{"compound": "calcium hafnium oxide Ca₃Hf₂O₇", "space_group": "No. 68", "method": "r2SCAN", "magnetic moment per atom [Bohr magnetons per atom]": 0.00}
{"compound": "ordered Mg₀.₇₅Zn₀.₂₅S", "space_group": "No. 31", "method": "r2SCAN", "magnetic moment per atom [Bohr magnetons per atom]": 0.00}
{"compound": "Ca2GaN", "space_group": "Cmcm", "method": "r2SCAN", "magnetic moment per atom [Bohr magnetons per atom]": 0.00}
{"compound": "NdFeO3", "space_group": "Pnma", "method": "r2SCAN+U", "remark": "4f moments left out", "magnetic moment per atom [Bohr magnetons per atom]": 0.00}
{"compound": "scandium selenide Sc₆Se₅", "space_group": "No. 12", "method": "r2SCAN", "magnetic moment per atom [Bohr magnetons per atom]": 0.00}
{"compound": "Ba2 Co1 O7 Si2", "space_group": "No. 15", "method": "r2SCAN+U", "magnetic moment per atom [Bohr magnetons per atom]": 0.00}
{"compound": "gadolinium boride GdB", "space_group": "No. 63", "method": "r2SCAN", "magnetic moment per atom [Bohr magnetons per atom]": 0.00}
{"compound": "elpasolite Rb₂NaCrF₆", "method": "r2SCAN+U", "remark": "the magnetic order is undecided", "magnetic moment per atom [Bohr magnetons per atom]": 0.30}
{"compound": "Ag1 Al1 Se1 Te1", "space_group": "No. 24", "method": "r2SCAN", "magnetic moment per atom [Bohr magnetons per atom]": 0.00}
{"compound": "TiV2O4", "space_group": "Fd-3m", "method": "r2SCAN+U+rVV10", "magnetic moment per atom [Bohr magnetons per atom]": 0.00}
{"compound": "PbCrO(BO3)", "space_group": "Pnma", "method": "r2SCAN+U", "magnetic moment per atom [Bohr magnetons per atom]": 0.00}
{"compound": "Ba1 La1 O6 Ru1 Zn1", "space_group": "No. 1", "method": "r2SCAN", "magnetic moment per atom [Bohr magnetons per atom]": 0.00}
{"compound": "ZrIn₃ intermetallic", "space_group": "No. 139", "method": "r2SCAN", "magnetic moment per atom [Bohr magnetons per atom]": 0.00}
{"compound": "ordered Mg₀.₅Cd₀.₂₅Zn₀.₂₅S", "space_group": "No. 31", "method": "r2SCAN+rVV10", "magnetic moment per atom [Bohr magnetons per atom]": 0.00}
{"compound": "calcium sulfate", "space_group": "No. 180", "method": "r2SCAN", "magnetic moment per atom [Bohr magnetons per atom]": 0.00}
{"compound": "hexagonal MnNiGa", "method": "r2SCAN", "magnetic moment per atom [Bohr magnetons per atom]": 1.33}
{"compound": "B1 Gd3 O3 S3", "space_group": "No. 2", "method": "r2SCAN", "remark": "the magnetic order is undecided", "magnetic moment per atom [Bohr magnetons per atom]": 0.00}
{"compound": "rock-salt strontium polonide", "method": "r2SCAN", "magnetic moment per atom [Bohr magnetons per atom]": 0.00}
{"compound": "Rb2CaCl4", "space_group": "I4/mmm", "method": "r2SCAN+rVV10", "magnetic moment per atom [Bohr magnetons per atom]": 0.00}
{"compound": "Mn₉Fe₄Ga₁₁ intermetallic", "space_group": "No. 65", "method": "r2SCAN", "remark": "the magnetic order is undecided", "magnetic moment per atom [Bohr magnetons per atom]": 0.15}
{"compound": "potassium manganese sulfide K₆MnS₄", "space_group": "No. 186", "method": "r2SCAN", "magnetic moment per atom [Bohr magnetons per atom]": 0.00}
{"compound": "Ti4PdCu", "space_group": "P4/mmm", "method": "r2SCAN", "magnetic moment per atom [Bohr magnetons per atom]": 0.00}
{"compound": "thorium osmium carbide Th₃OsC₃", "space_group": "No. 123", "method": "r2SCAN", "magnetic moment per atom [Bohr magnetons per atom]": 0.00}
{"compound": "ordered Mg₀.₇₅Zn₀.₂₅", "space_group": "No. 194", "method": "r2SCAN", "magnetic moment per atom [Bohr magnetons per atom]": 0.00}
{"compound": "LaAgNb2O7", "space_group": "I-4m2", "method": "r2SCAN", "magnetic moment per atom [Bohr magnetons per atom]": 0.00}
{"compound": "Ti5GaSb2", "space_group": "I4/mcm", "method": "r2SCAN", "magnetic moment per atom [Bohr magnetons per atom]": 0.00}
{"compound": "LiZnBO3", "space_group": "Cc", "method": "r2SCAN", "magnetic moment per atom [Bohr magnetons per atom]": 0.00}
{"compound": "sodium vanadium oxide Na₄VO₄", "space_group": "No. 2", "method": "r2SCAN", "magnetic moment per atom [Bohr magnetons per atom]": 0.00}
{"compound": "erbium molybdenum boride ErMoB₄", "space_group": "No. 55", "method": "r2SCAN", "remark": "4f moments left out", "magnetic moment per atom [Bohr magnetons per atom]": 0.00}
{"compound": "epsilon-iron monosilicide", "method": "r2SCAN", "remark": "the magnetic order is undecided", "magnetic moment per atom [Bohr magnetons per atom]": 0.00, "measured": "FeSi (phase not stated): saturation moment per atom 0.1 μB (5 K, disordered alloy, per Fe atom, magnetisation measurements)"}
{"compound": "copper zirconium titanium sulfide CuZrTiS₄", "space_group": "No. 74", "method": "PBEsol", "magnetic moment per atom [Bohr magnetons per atom]": 0.00}
{"compound": "L12 Fe₃Ge", "method": "r2SCAN", "magnetic moment per atom [Bohr magnetons per atom]": 1.95, "measured": "saturation moment per atom 1.65 μB (cubic)"}